Simulation summary

According to DFT-PBEsol, a neutral Li interstitial in NbWTe4 (P-6m2) (24-atom cell) (remark: doubtful) has a density of states within about 0.4 eV of the Fermi energy of 0.340 states/eV per atom.
At the DFT-PBEsol level, a neutral V_Ti center (site 2 of 4) in Ti3CN2 (C2/m, No. 12) (36-atom cell, from the pure elements) shows an E_f of 5.20 eV.
At the DFT-HSE06 level, the (010) surface of marcasite-type OsP2 (Pnnm) (11.8 Å film) shows an E_vac − E_CBM of 4.66 eV.
According to DFT-r2SCAN, Mo4SSeTe6 (Pm, No. 6) (remark: doubtful: it includes the strain energy of another functional's geometry) has a formation energy from the elements of -0.35 eV/atom.
At the DFT-r2SCAN level, the (010) TiSi surface (Cmmm, No. 65) (6.3 Å film) shows an E_surf of 1.15 J/m².
According to DFT-r2SCAN, the (0001) hcp Cd surface (P63/mmc, No. 194) (13.2 Å film) (remark: doubtful: it includes the strain energy of another functional's geometry) has an E_surf of 0.23 J/m². When Cd (phase not stated) is measured, the mean surface energy is 0.67 J/m² (573 K).
According to DFT-PBEsol, BaGa4Sn (P3m1, No. 156) has a formation energy from the elements of -0.31 eV/atom.
At the DFT-r2SCAN level, Y4HfTi2SnO14 (C2/m, No. 12) shows an energy relative to the composition-weighted average of Y4Ti3SnO14 and Y4Hf3SnO14 in their R-3m forms of 0.967 meV per atom.
According to DFT-PBE, the (010) In2ScAlN4 surface (Cm, No. 8) (8.6 Å film) has an E_surf of 1.31 J/m².
According to DFT-r2SCAN, a Se_N center (site 2 of 8) in ordered Ge2.5Si0.5N4 (Pm, No. 6) (1 in 16) has an energy of substitution of 3.79 eV.
At the MS2 level, ordered Si0.5Sn0.5 (R3m, No. 160) shows a density of states within about 0.4 eV of the Fermi energy of 0.110 states/eV per atom.
At the PBE+D3(BJ) level, a sheet of ZrSSe (P63mc) (4 layers) shows a mean NN distance of 2.613 angstrom, a vertical distance between the top and bottom atoms of 21.83 angstrom and an avg. interlayer spacing of 6.190 angstrom.
According to PBEsol+D3, the (11-20) ordered Hg0.5Zn0.5Te surface (R3m, No. 160) (11.1 Å film) (remark: doubtful: it includes the strain energy of another functional's geometry) has an E_surf of 0.36 J/m².
According to EAM (force field), Ag3Al4 (R3m, No. 160) (remark: doubtful: it relaxed to a cell whose proportions differ from the given one's by over 8%; without LO-TO splitting) has a highest optical phonon frequency at Γ of 289 cm^-1.
According to DFT-PBE, the (0001) hcp Fe surface (5.8 Å film) (remark: doubtful) has an E_surf of 2.83 J/m². When Fe (δ, Im-3m) is measured, the mean surface energy is 2.08 J/m² (at the melting point).
At the DFT-PBEsol level, a neutral V_O center (4-fold site) in orthorhombic Cd2SnO4 (28-atom cell) shows an average displacement of first-nearest-neighbor atoms away from the defect site of -0.034 angstrom and a largest displacement of a host atom of 0.135 angstrom.
According to DFT-PBEsol, a (001) film of RbBr (about 10 Å thick, with Ag for the outermost Rb) has an ionization energy of 6.81 eV.
At the DFT-PBE level, the (001) PtPdZn2 surface (Cmcm, No. 63) (8.1 Å film) shows an electron work function of 4.54 eV.
According to DFT-PBE, a Pb_In center in InAlS3 (R3c, No. 161) (1 in 6) has a calculated largest spacing between adjacent energy levels near the Fermi level of 0.744 eV and a calculated highest occupied to lowest unoccupied eigenvalue gap of 0.000 eV.
According to DFT (LDA), InScGa2Al2N6 (Cm) (remark: doubtful: it includes the strain energy of another functional's geometry) has an energy relative to the composition-weighted average of InGa3Al2N6 and InSc3Al2N6 in their Cm forms of 13.42 meV per atom.
At the PW91 level, a neutral V_Zn center in ordered Mg0.6Zn0.4O (R-3m, No. 166) (40-atom cell) shows a calculated largest spacing between adjacent energy levels near the Fermi level of 3.049 eV and a calculated highest occupied to lowest unoccupied eigenvalue gap of 0.000 eV.
At the DFT (LDA) level, a sheet of AlSe (C2/m) (5 layers) shows a hole effective mass (harmonic mean over directions) of 0.836 m_e.
At the PBE0@PBE level, BaMg2P2 (P-3m1, No. 164) shows a calculated energy gap of 2.45 eV.
At the DFT-PBEsol level, the (100) MnFeGe4 surface (I422, No. 97) (8.8 Å film) shows a density of states within about 0.2 eV of the Fermi energy of 0.714 states/eV per atom, a spin polarization near the Fermi level of -23.30 % and a max. atomic spin moment ms of 2.471 Bohr magnetons.